formula & space group & system & theory & remark & result \\
\hline
AlGa5Co6(010) surface & Cmmm, #65 & 12.0 Å film & r2SCAN & - & average DOS within approximately ±0.2 eV of the Fermi level 0.497 states/eV per atom \\
GaMg2(10-11) surface & P63/mmc, #194 & 10.6 Å film & PBEsol+D3(BJ) & - & average DOS within approximately ±0.2 eV of the Fermi level 0.410 states/eV per atom \\
Al2Co3B2 & Cmmm, #65 & - & vdW-DF-C09 & - & average DOS within approximately ±0.2 eV of the Fermi level 0.642 states/eV per atom \\
AlW4Ta5 & P4/mmm, #123 & - & GAM & - & average DOS within approximately ±0.2 eV of the Fermi level 0.590 states/eV per atom \\
Ag2La4O(001) surface & I4/mmm, #139 & 15.1 Å film & r2SCAN & - & average DOS within approximately ±0.2 eV of the Fermi level 0.834 states/eV per atom \\
NiRh4(0001) surface & R-3m, #166 & 10.7 Å film & PBEsol & - & average DOS within approximately ±0.2 eV of the Fermi level 1.748 states/eV per atom; spin polarization P close to the Fermi level -11.87 %; maximum local spin moment 0.511 Bohr magnetons \\
HfAuN & - & (010) film, about 10 Å thick (on the ordered crystal's own axes) & optB88-vdW & - & average DOS within approximately ±0.2 eV of the Fermi level 0.313 states/eV per atom \\
NiRhLaSi2(100) surface & P4/nmm, #129 & 8.2 Å film & PBEsol & - & average DOS within approximately ±0.2 eV of the Fermi level 0.676 states/eV per atom \\
AuMgSb & - & (110)-cut slab, about 11 Å thick (on the ordered crystal's own axes) & PBEsol & - & average DOS within approximately ±0.2 eV of the Fermi level 0.232 states/eV per atom \\
Zn3Au2Nb(101) surface & P4/mmm, #123 & 11.1 Å film & HISS & - & average DOS within approximately ±0.2 eV of the Fermi level 0.374 states/eV per atom \\
Hf3IrAl3Si2 & P-62m & - & MGGAC & - & average DOS within approximately ±0.2 eV of the Fermi level 0.523 states/eV per atom \\
In3Cu2Au3Pd(10-10) surface & P-62m, #189 & 13.2 Å film & HSE06 & doubtful & average DOS within approximately ±0.2 eV of the Fermi level 0.316 states/eV per atom \\
YPt2In & P21/m & (010) surface, 6.5 Å film & PBEsol & doubtful & average DOS within approximately ±0.2 eV of the Fermi level 0.537 states/eV per atom \\
AgAuPdSc & I-4m2, #119 & - & HSE06 & - & average DOS within approximately ±0.2 eV of the Fermi level 0.322 states/eV per atom; Fermi-surface average of v_F 6.336 10⁵ m/s \\
Ga2CuLaMg & I-4m2, #119 & - & r²SCAN+SOC & - & average DOS within approximately ±0.2 eV of the Fermi level 0.425 states/eV per atom \\
Al6Cu3Mn(11-20) surface & P3m1, #156 & 4.1 Å film & r2SCAN & doubtful & average DOS within approximately ±0.2 eV of the Fermi level 0.359 states/eV per atom \\
ZnZr2Mg2 & I4/mmm, #139 & - & HSE06 & - & average DOS within approximately ±0.2 eV of the Fermi level 0.554 states/eV per atom \\
Mg6Ga5Al & Immm & (001) surface, 6.4 Å film & SCAN+rVV10 & doubtful & average DOS within approximately ±0.2 eV of the Fermi level 0.360 states/eV per atom \\
zirconium tritelluride (ZrTe3) & P21/m, #11 & - & r²SCAN+D3(BJ) & - & average DOS within approximately ±0.2 eV of the Fermi level 0.257 states/eV per atom \\
Ag2LaCa2Ge2 & R-3m, #166 & - & vdW-DF3-opt2 & - & average DOS within approximately ±0.2 eV of the Fermi level 0.394 states/eV per atom \\
AlNiPdRh(110) surface & F-43m, #216 & 6.3 Å film & TM & - & average DOS within approximately ±0.2 eV of the Fermi level 0.781 states/eV per atom; spin polarization P close to the Fermi level -56.43 %; maximum local spin moment 0.842 Bohr magnetons \\
RuTiSi(100) surface & Pnma, #62 & 6.0 Å film & MS0 & - & average DOS within approximately ±0.2 eV of the Fermi level 0.755 states/eV per atom \\
NbV4Mn5 & P4/mmm & - & r²SCAN+rVV10 & - & average DOS within approximately ±0.2 eV of the Fermi level 0.292 states/eV per atom \\
CuTiSb(001) surface & I4/mmm, #139 & 20.1 Å film & LDA & - & average DOS within approximately ±0.2 eV of the Fermi level 0.682 states/eV per atom \\
TiNbO4 & - & (110) film, about 7 Å thick ({100} on the underlying tetragonal axes), with S for the outermost O & PBEsol & - & average DOS within approximately ±0.2 eV of the Fermi level 0.475 states/eV per atom \\
Mo5W4(110) surface & I4/mmm, #139 & 13.3 Å film & vdW-DF-C09 & - & average DOS within approximately ±0.2 eV of the Fermi level 0.686 states/eV per atom \\
UBN(100) surface & Cmcm, #63 & 7.1 Å film & r2SCAN & - & average DOS within approximately ±0.2 eV of the Fermi level 1.312 states/eV per atom \\
RuMoNb3(010) surface & Cmcm, #63 & 16.1 Å film & r²SCAN+SOC & - & average DOS within approximately ±0.2 eV of the Fermi level 0.816 states/eV per atom \\
Al2CuNiCo & P3m1, #156 & - & LDA & - & average DOS within approximately ±0.2 eV of the Fermi level 0.558 states/eV per atom \\
ReWS4 & Cm, #8 & - & r2SCAN & - & average DOS within approximately ±0.2 eV of the Fermi level 0.448 states/eV per atom \\
IrRu(11-20) surface & P-6m2, #187 & 4.1 Å film & rev-vdW-DF2 & - & average DOS within approximately ±0.2 eV of the Fermi level 1.742 states/eV per atom \\
AuV6 & R-3, #148 & - & r2SCAN & - & average DOS within approximately ±0.2 eV of the Fermi level 0.899 states/eV per atom \\